Simulation summary

Crystal	Symmetry	Case	Theory	Average distance from each atom to its closest neighbor [Å]	out-of-plane distance between the outermost atoms [Å]	Lattice parameter along the a axis [Å]	Unit-cell parameter b [Å]
monoclinic MoW2S6	Cm	ultrathin sheet, 1 layer	PBE+D3(BJ)	2.406	3.152	3.156	16.40